r2SCAN meta-GGA predicts that C at the (112̄1)[11̄00] symmetric tilt boundary in hexagonal close-packed Ru (1.19 solute atoms per nm²) (remark: this method missed its lab check) has a segregation energy at the most stable site, relative to the most stable site in bulk Ru (negative = bound) of -0.34 eV.